First-principles data

At the GGA-PBEsol level, the (100) surface of ZrO2 (space group P42/nmc) (7.2 Å film) shows a mean nearest-neighbour distance of 2.008 Å, a height difference between the highest and lowest nuclei in the film of 5.672 Å and a smallest interatomic separation of 1.990 Å.

At the GGA-PBE level, the (010) surface of Fe4Ni (space group Fmmm) (6.0 Å film) shows a mean nearest-neighbour distance of 2.450 Å, a height difference between the highest and lowest nuclei in the film of 4.007 Å and a smallest interatomic separation of 2.393 Å.

According to GGA-PBE, the (100) surface of Ni2Si (space group Pnma) (5.0 Å film) has a mean nearest-neighbour distance of 2.309 Å, a height difference between the highest and lowest nuclei in the film of 4.088 Å and a smallest interatomic separation of 2.260 Å.

According to GGA-PBE, the (010) surface of W2SiGe3 (space group Amm2) (9.4 Å film) has a mean nearest-neighbour distance of 2.571 Å, a height difference between the highest and lowest nuclei in the film of 7.471 Å and a smallest interatomic separation of 2.524 Å.